Calculated properties

With PET-MAD-S 1.6 (machine-learned potential), we obtain for Zr4TaAl [Amm2, No. 38] (remark: doubtful: the cell and its end members may not have kept one structure) an energy of mixing from Ta5Al and Zr5Al in the Cmmm structure of 54.32 meV/atom.